Formula	Symmetry	Case	Theory	Formation energy E_f [eV]
Mo6PtGa	Pm-3	neutral Ga_Mo defect, 32 atoms per supercell, pure elements as reference	r2SCAN meta-GGA	0.75